Simulation summary

Formula & Case & Theory & Remark & Result \\
\hline
cluster of 5 Mg atoms on the clean (100) surface of distorted cubic TaN & non-reacted adsorption configuration & RPBE & the same calculation in r2SCAN+rVV10 missed its lab check; a larger cell may hold a lower, longer shape; a soft, vacancy-free slab, unlike the real crystal & energy of the heaped or upright form less the flat-lying form 0.33 eV \\
acetic acid vapor adsorbed on unpassivated W(110) & associative (non-dissociative) adsorption at 0.88 nm⁻² & rev-vdW-DF2 & at best metastable, as a reacted form is lower in r2SCAN+rVV10 & minimum C-W distance between adsorbate C and surface W 2.21 Å \\
aqueous cleavage of the Ga-O bond of Ga(OH)2(H2O)-OSn(OH)3 (a cluster model of an oxide of In, Ga, Zn or Sn, such as IGZO or ITO) by OH⁻ & 3 extra explicit H2O, [etchant] = 1 M, hydrolysis pathway & ωB97M-V/SMD//B3LYP-D4 & this method missed its lab check; the metal has fewer neighbors than in many solids, so may react far more easily than its film; the metal may hold too few waters; ωB97M-V's barriers on metals are below measured ones; forms with a further bridge, which can be much lower, were left out & gas-phase electronic term ΔE‡_gas of the Gibbs energy of activation at 25 °C 33.2 kJ mol⁻¹; solvation contribution to the Gibbs free energy of activation (implicit solvent, 25 °C) -9.4 kJ mol⁻¹; ZPE correction to the activation free energy at 25 °C -4.0 kJ mol⁻¹; thermal enthalpy component of the free energy barrier at 25 °C -2.1 kJ mol⁻¹; entropy term (-TΔS) of the free energy barrier at 25 °C 4.5 kJ mol⁻¹ \\
gas-phase formation of ZnHCl and Al(CH$_3$)$_2$Cl from ZnCl$_2$ and AlH(CH$_3$)$_2$ via ligand exchange & - & CCSD(T)//ωB97X-D3(BJ) & not checked against measurements & Δ$_r$H(298 K) -56.5 kJ mol⁻¹ \\